DFT results

Within PW6B95-D3(BJ)//ωB97X-D3(BJ), the reactant complex (RC) of the protolysis In(CH3O)Cl2(g) + CH3OH(g) → In(CH3O)2Cl(g) + HCl(g) (2S+1 = 1) (remark: not checked against measurements) is found to have a relative enthalpy at 298 K (vs. separated reactants) of -76.0 kJ mol⁻¹. Within PBE0-D3(BJ)//ωB97X-D3(BJ), the reactant complex of the gas-phase protolysis Ta((CH3)3CN)(N(CH3)2)3 + CH3OH → Ta((CH3)3CN)(N(CH3)2)2(CH3O) + HN(CH3)2 (2S+1 = 1) (remark: not checked against measurements) is found to have a relative enthalpy at 298 K (vs. separated reactants) of -27.3 kJ mol⁻¹. the reactant complex of the gas-phase oxidative addition Cu(acac) + CH3OH → CuH(CH3O)(acac) (singlet; acac: acetylacetonate) was studied in PBE0-D3(BJ)//ωB97X-D3(BJ) (remark: not checked against measurements), where its relative enthalpy at 298 K (vs. separated reactants) equals -70.2 kJ mol⁻¹. Within PBE0-D3(BJ)//ωB97X-D3(BJ), the post-reaction adduct of the vapor-phase protonolysis Mo(N(CH3)2)4 + HI → Mo(N(CH3)2)3I + HN(CH3)2 (2S+1 = 1) (remark: not checked against measurements) is found to have a relative enthalpy at 298 K (vs. separated reactants) of -119.2 kJ mol⁻¹. Within PW6B95-D3(BJ)//ωB97X-D3(BJ), the pre-reaction complex for the gas-phase abstraction reaction Ga(C2H5)3 + F → Ga(C2H4)(C2H5)2 + HF (multiplicity: doublet) (remark: not checked against measurements) is found to have a relative enthalpy at 298 K (vs. separated reactants) of -315.9 kJ mol⁻¹. the reactant complex of the gas-phase protolysis MoO2(acac)2 + HCl → MoO2(acac)Cl + Hacac (singlet; Hacac: acetylacetone (enol), acac: acetylacetonate) was studied in PBE0-D3(BJ)//ωB97X-D3(BJ) (remark: not checked against measurements), where its relative enthalpy at 298 K (vs. separated reactants) equals -34.3 kJ mol⁻¹. Within PBE0-D3(BJ)//ωB97X-D3(BJ), the reactant complex of the gas-phase abstraction Ru(CH2CHCHCH2)(PhEt) + NH2 → Ru(cyclo[C(CHCH3)CHCHCHCHCH])(CH2CHCHCH2) + NH3 (doublet; PhEt: ethylbenzene) (remark: not checked against measurements) is found to have a relative enthalpy at 298 K (vs. separated reactants) of -18.7 kJ mol⁻¹. Within PBE0-D3(BJ)//ωB97X-D3(BJ), a reaction intermediate of InCl3 + BBr3 → InBrCl2 + BBr2Cl (ligand exchange, gas phase) (singlet, with both the reactant and the product bonds) (remark: not checked against measurements) is found to have a relative enthalpy at 298 K (vs. separated reactants) of -41.1 kJ mol⁻¹.